Calculated properties

Crystal & Symmetry & Functional & E$_f$ [eV per atom] \\
\hline
MgSc$_2$InN & P4/mmm & DFT (LDA) & -1.12 \\